DFT results

Within LDA, polar orthorhombic (Pca21) ZrO2 with Y on 12.5% of the cation sites and compensating vacancies on 3.12% of the O sites ((001) film at 0% biaxial strain, one quasi-random Zr28Y4O62 cell, single domain, axis 1 the long one and 3 along the polarization as counted from fluorite) (remark: not checked against measurements; a more distorted form of the stress-free polar phase is lower) is found to have an elastic constant C44 of 68 GPa, an elastic constant C55 of 67 GPa and an elastic constant C66 of 100 GPa.

Within LDA, Pca2₁ ZrO2 with Sr on 6.25% and W on 6.25% of the cation sites (fully relaxed (zero stress), one Zr28Sr2W2O64 SQS realization, single ferroelectric domain, Voigt axes 1 ∥ long lattice vector and 3 ∥ P counted from fluorite) (remark: not checked against measurements) is found to have an elastic constant C44 of 78 GPa, an elastic constant C55 of 80 GPa and an elastic constant C66 of 116 GPa.

Within r2SCAN+rVV10, orthorhombic Pca2_1 Hf0.5Zr0.5O2 with La and Y on 6.25% and 6.25% of the cation sites and compensating V_O on 3.12% of the O sites (fully relaxed (zero stress), one Hf14Zr14La2Y2O62 SQS realization, single ferroelectric domain, Voigt axes 1 ∥ long lattice vector and 3 ∥ P counted from fluorite) (remark: not checked against measurements) is found to have an elastic constant C44 of 75 GPa, an elastic constant C55 of 67 GPa and an elastic constant C66 of 97 GPa.

Within r2SCAN+rVV10, Pca2₁ HfO2 with 6.25% La on cation sites, compensated by vacancies on 1.56% of O sites (Hf30La2O63 SQS (one configuration), (111) film, in-plane strain +3% biaxial, single domain, long axis labelled 1, polarization axis labelled 3 with its sense taken from the fluorite parent) (remark: not checked against measurements) is found to have an elastic constant C44 of 75 GPa, an elastic constant C55 of 31 GPa and an elastic constant C66 of 78 GPa.